First-principles data

1. Ag2 F6 Mg1 Sr1 (space group P2_1/c): r²SCAN shifted to the HSE06 gap n∞ 1.56, high-frequency dielectric constant ε∞ 2.44, refractive index at 589 nm 1.57, double refraction at long wavelengths 0.006, 589 nm birefringence 0.006, Abbe number 62
2. P2 Pt1 S6 (space group R3): r²SCAN+rVV10 shifted to the HSE06 gap n∞ 2.98, high-frequency dielectric constant ε∞ 8.86, refractive index at 589 nm 3.80, double refraction at long wavelengths 0.459, 589 nm birefringence 0.840, direct absorption onset at α = 1 μm⁻¹ 2.22 eV
3. Cl9 S1 Sb1 (space group R-3m): r²SCAN+rVV10 shifted to the HSE06 gap n∞ 1.93, high-frequency dielectric constant ε∞ 3.73, refractive index at 589 nm 2.00, double refraction at long wavelengths 0.072, 589 nm birefringence 0.079, Abbe number 17
4. Ag3 Cs1 Gd2 Te5 (space group Cmcm): r²SCAN+rVV10 shifted to the HSE06 gap n∞ 2.89, high-frequency dielectric constant ε∞ 8.36, refractive index at 589 nm 3.55, double refraction at long wavelengths 0.166, 589 nm birefringence 0.335, direct absorption onset at α = 1 μm⁻¹ 1.89 eV
5. RbNaCd3O4 (space group Cm): r²SCAN shifted to the HSE06 gap n∞ 2.01, high-frequency dielectric constant ε∞ 4.05, refractive index at 589 nm 2.31, double refraction at long wavelengths 0.093, 589 nm birefringence 0.151, direct absorption onset at α = 1 μm⁻¹ 1.81 eV
6. C14H8Cl2N2O4 (space group P-1): r²SCAN+rVV10 shifted to the HSE06 gap n∞ 1.96, high-frequency dielectric constant ε∞ 3.83, refractive index at 589 nm 2.14, double refraction at long wavelengths 0.541, 589 nm birefringence 0.645, direct absorption onset at α = 1 μm⁻¹ 2.31 eV
7. Fr2AgBiCl6 (space group Fm-3m): r²SCAN shifted to the HSE06 gap+SOC n∞ 2.06, high-frequency dielectric constant ε∞ 4.23, refractive index at 589 nm 2.22, direct absorption onset at α = 1 μm⁻¹ 2.85 eV, calculated absorption edge offset above Eg 0.50 eV, direct absorption onset at α = 10 μm⁻¹ 2.95 eV
8. Cr1 La1 O6 Ru1 (space group P-1): r²SCAN+U shifted to the HSE06 gap n∞ 2.43, high-frequency dielectric constant ε∞ 5.90, refractive index at 589 nm 2.83, double refraction at long wavelengths 0.341, 589 nm birefringence 0.760, direct absorption onset at α = 1 μm⁻¹ 2.21 eV
9. As2 Hf1 Ir2 Zr1 (space group Pm): r²SCAN shifted to the HSE06 gap n∞ 4.03, high-frequency dielectric constant ε∞ 16.2, refractive index at 589 nm 4.31, double refraction at long wavelengths 0.001, 589 nm birefringence 0.027, direct absorption onset at α = 1 μm⁻¹ 0.65 eV
10. O5 Si1 Zn2 (space group Imm2): r²SCAN shifted to the HSE06 gap n∞ 1.62, high-frequency dielectric constant ε∞ 2.62, refractive index at 589 nm 1.64, double refraction at long wavelengths 0.063, 589 nm birefringence 0.066, Abbe number 50
11. C14H18Cl2CrN2 (space group P-1): r²SCAN+rVV10 shifted to the HSE06 gap n∞ 1.72, high-frequency dielectric constant ε∞ 2.97, refractive index at 589 nm 1.75, double refraction at long wavelengths 0.208, 589 nm birefringence 0.229, Abbe number 32
12. Ag(NO3)2 (space group C2/c): r²SCAN+rVV10 shifted to the HSE06 gap n∞ 2.54, high-frequency dielectric constant ε∞ 6.43, refractive index at 589 nm 1.40, double refraction at long wavelengths 0.914, 589 nm birefringence 0.342, direct absorption onset at α = 1 μm⁻¹ 1.54 eV
13. F6 Ga1 Mg1 Tl1 (space group Imma): r²SCAN shifted to the HSE06 gap n∞ 1.55, high-frequency dielectric constant ε∞ 2.41, refractive index at 589 nm 1.57, double refraction at long wavelengths 0.006, 589 nm birefringence 0.006, Abbe number 47
14. K1 Te2 Tm1 (space group R-3m): r²SCAN+rVV10 shifted to the HSE06 gap n∞ 2.47, high-frequency dielectric constant ε∞ 6.11, refractive index at 589 nm 2.72, double refraction at long wavelengths 0.162, 589 nm birefringence 0.272, direct absorption onset at α = 1 μm⁻¹ 3.12 eV
15. As3 Rb2 (space group Fmmm): r²SCAN+rVV10 shifted to the HSE06 gap n∞ 2.73, high-frequency dielectric constant ε∞ 7.45, double refraction at long wavelengths 0.946, 589 nm birefringence 0.803, direct absorption onset at α = 1 μm⁻¹ 1.16 eV, calculated absorption edge offset above Eg 0.22 eV
16. C14H6Br2O2 (space group P-1): r²SCAN+rVV10 shifted to the HSE06 gap n∞ 2.02, high-frequency dielectric constant ε∞ 4.10, refractive index at 589 nm 2.24, double refraction at long wavelengths 0.655, 589 nm birefringence 0.915, direct absorption onset at α = 1 μm⁻¹ 2.21 eV
17. Ir2 Sb2 V1 Y1 (space group Pmn2_1): r²SCAN shifted to the HSE06 gap n∞ 4.04, high-frequency dielectric constant ε∞ 16.3, refractive index at 589 nm 5.52, double refraction at long wavelengths 0.083, 589 nm birefringence 0.465, direct absorption onset at α = 1 μm⁻¹ 1.75 eV
18. Li2SeO3 (space group P-1): r²SCAN+rVV10 shifted to the HSE06 gap n∞ 1.73, high-frequency dielectric constant ε∞ 2.99, refractive index at 589 nm 1.75, double refraction at long wavelengths 0.161, 589 nm birefringence 0.172, Abbe number 42
19. C13H13F2NO5 (space group P-1): r²SCAN+rVV10 shifted to the HSE06 gap n∞ 1.74, high-frequency dielectric constant ε∞ 3.04, refractive index at 589 nm 1.82, double refraction at long wavelengths 0.378, 589 nm birefringence 0.512, Abbe number 11
20. Al4 O15 Sr6 Y2 (space group C2): r²SCAN shifted to the HSE06 gap n∞ 1.77, high-frequency dielectric constant ε∞ 3.13, refractive index at 589 nm 1.79, double refraction at long wavelengths 0.020, 589 nm birefringence 0.021, Abbe number 49
21. Ba1 Li1 P1 (space group P-6m2): r²SCAN+rVV10 shifted to the HSE06 gap n∞ 2.78, high-frequency dielectric constant ε∞ 7.75, refractive index at 589 nm 3.32, double refraction at long wavelengths 0.340, 589 nm birefringence 0.138, direct absorption onset at α = 1 μm⁻¹ 1.38 eV
22. C9H4Br3N (space group P21/c): r²SCAN+rVV10 shifted to the HSE06 gap n∞ 1.97, high-frequency dielectric constant ε∞ 3.90, refractive index at 589 nm 2.06, double refraction at long wavelengths 0.539, 589 nm birefringence 0.638, Abbe number 14
23. As1 Ca1 La1 S1 (space group R3m): r²SCAN+rVV10 shifted to the HSE06 gap n∞ 2.83, high-frequency dielectric constant ε∞ 8.00, refractive index at 589 nm 3.32, double refraction at long wavelengths 0.098, 589 nm birefringence 0.089, direct absorption onset at α = 1 μm⁻¹ 1.63 eV
24. Cs2 Se8 Sr1 U3 (space group R3m): r²SCAN+rVV10 shifted to the HSE06 gap n∞ 2.20, high-frequency dielectric constant ε∞ 4.84, refractive index at 589 nm 2.51, double refraction at long wavelengths 0.400, 589 nm birefringence 0.759, direct absorption onset at α = 1 μm⁻¹ 2.56 eV